We ran r²SCAN+U on VCaP2O7 (space group P-1) and found that its bulk over shear modulus is 1.65, its longitudinal sound speed is 6.51 km/s, its transverse sound speed is 3.77 km/s, its mean sound speed is 4.18 km/s, its Debye temperature is 550 K and its minimum lattice thermal conductivity is 1.5 W/(m K).
When GaHf4C2Sb (space group P-6m2) is calculated with r²SCAN, the interband ε2 (3 eV) is 10 and the interband ε2 (5 eV) is 9.5.
When ordered ScMg0.25Zn0.75 (space group R-3m) is calculated with r²SCAN, the states at the Fermi level per eV per atom of its element (Sc 3d) is 1.18 and the states at the Fermi level per eV per atom of its element (Zn 3d) is 0.019.
We ran r²SCAN on AlZr2Si3 (space group Amm2) and found that its calculated band gap is 0.00 eV.